Calculated properties

Task: estimate the HSE06 on r²SCAN geometries result for interstitial lanthanum atom at a 30° Shockley partial dislocation in silicon (Fd-3m, no. 227) (Burgers vector 1/6⟨112⟩, line along ⟨110⟩, glide plane (111), core structure: glide set, with its core atoms paired along the line, one defect per 15.4 Å of line) (remark: the same calculation in r2SCAN missed its lab check).
Answer: binding energy to the dislocation in charge state +1 (positive = attractive) 3.50 eV